Calculated properties

reaction Cu(Me-amd)* → Cu(CH3NC(CH3)NCH2)* + H* on Al/Cu-terminated η2-CuAl(001) (axes b < c < a), Me-amd: N,N'-dimethylacetamidinate | harmonic transition-state theory on optB88-vdW//rev-vdW-DF2 (remark: the same calculation in rev-vdW-DF2 missed its lab check on barriers; the barrier may be too low, as DFT didn't follow the whole path) | log10 of the forward rate coefficient in s⁻¹ at 200 °C: -1.2 | log10 of the forward rate coefficient in s⁻¹ at 300 °C: 1.3 | log10 of the forward rate coefficient in s⁻¹ at 400 °C: 3.0 | log10 of the reverse rate coefficient in s⁻¹ per surface site at 300 °C, for unit coverages of the reacting species: 0.1 | log10 of the reactive sticking probability at 300 °C: 0.0
cation–anion co-doped tetragonal ZrO2 (P42/nmc) with Nb on 6.25% of cation sites and N on 3.12% of anion sites, cell and ions relaxed to zero stress, single Zr30Nb2O62N2 SQS cell | GGA-PBEsol (remark: the same calculation in r2SCAN+rVV10 missed its lab check) | energy relative to the polar orthorhombic Pca2_1 phase: 23.7 meV per formula unit